First-principles data

formula  symmetry  functional  result
KAgYCl₅  C2/c, no. 15  r2SCAN+rVV10  electron band mass 0.73 m_e
CsNb₄Cl₁₁  Pmma, no. 51  r²SCAN  formation enthalpy -1.68 eV atom⁻¹
Ba₂IrPtSn₄  Amm2, no. 38  r²SCAN  bulk modulus K 62 GPa
LiLuSn  P63mc  r²SCAN  PDOS(EF) of lutetium 5d orbitals per eV per atom of Lu 0.38; PDOS(EF) of lutetium 4f orbitals per eV per atom of Lu 0.00; PDOS(EF) of tin 5s orbitals per eV per atom of Sn 0.003; PDOS(EF) of tin 5p orbitals per eV per atom of Sn 0.090
K₂MgNiF₆  P4/mmm, no. 123  r2SCAN+U  VB1–VB2 splitting in the spin channel of the VBM 0.00 eV
Cs2SiSeS2  C2/m  r2SCAN+rVV10  mean atoms-in-molecules (AIM) charge on Cs 0.81 e; mean atoms-in-molecules (AIM) charge on Si 2.56 e; mean atoms-in-molecules (AIM) charge on Se -1.33 e; mean atoms-in-molecules (AIM) charge on S -1.43 e
Cs₂Mn₃S₄  C222, no. 21  r2SCAN+rVV10 shifted to the HSE06 gap  threshold energy for direct absorption of 1 per micrometer 3.40 eV; calculated onset–gap separation (E_onset − E_gap) 0.23 eV; threshold energy for direct absorption of 10 per micrometer 3.73 eV; direct-transition absorption coefficient α(589 nm) 0.00 per μm; limiting efficiency of a 0.5-micrometre-thick solar cell based on the direct absorption spectrum 1.6 %
Co2N  P-31m  r²SCAN  PDOS(EF) of cobalt 3d orbitals per eV per atom of Co 1.21; PDOS(EF) of nitrogen 2p orbitals per eV per atom of N 0.20
LaAgGa  P6̄m2, no. 187  r²SCAN  Re(ε) at 633 nm -4.0; imaginary part of the dielectric function at 633 nm 20
Ba₂IrGe₂  C2/m, no. 12  r²SCAN  Ir–Ge nearest-neighbor distance 2.44 Å; Ba–Ge nearest-neighbor distance 3.25 Å
Cu₂CdSnTe₃S  Cm, no. 8  GW (G₀W₀@HSE06)  VBM quasiparticle weight Z 0.75; quasiparticle renormalization factor Z at the CBM 0.78
SrCaCuO₃  Imm2, no. 44  r2SCAN+U  net magnetic moment μ 0.00 μB/atom